DFT (r2SCAN) predicts that CrTe5 (P2/m) has a shear modulus of elasticity of 14 GPa and an E of 37 GPa. DFT (r2SCAN) predicts that NpCoPt (Imma) has an average volume per atom of 17.4 Å³ per atom. r²SCAN+rVV10 predicts that HfCd (P4/nmm) has a crystal density of 11.54 g/cm3, an energy relative to competing phases of -10 meV atom⁻¹, a cohesive energy of 4.13 eV atom⁻¹ and a density of states at the Fermi level of 0.49 per eV per atom. DFT (r2SCAN) predicts that the (001) surface of TbPtIn5 (P4/mmm) has a vacuum work function of 4.20 eV. DFT (r2SCAN) gives the (21-1) surface of Y2MnCrO6 (P21/c) an E_surf of 1.43 J m-2. DFT (r2SCAN) gives V5Cr (Cmmm) a maximum magnetic moment on an individual atom of 1.15 μB, a magnetization of 0.18 T, a magnitude of the spin polarisation of the Fermi-level density of states of 3 % and a magnetic energy difference ΔE = E_other − EFM (lowest-energy other order) of -14 meV per magnetic atom. AFQMC on cohesion (with the RPA's size correction) predicts that Rb3GaF6 (Fm-3m) has an AFQMC cohesive energy of 4.07 eV atom⁻¹ and a correlation share of E_coh of 28.9 %. DFT (r2SCAN) gives LiBaN (P42/mmc) an average volume per atom of 20.6 Å³ per atom.